{"compound": "IrCu3", "space_group": "Pm-3m", "method": "SCAN+rVV10", "volume [A^3/atom]": 12}
{"compound": "Sc₂CuGa", "space_group": "P4/mmm, no. 123", "method": "SG4", "remark": "doubtful", "⟨vF⟩ [10⁵ m/s]": 2.956}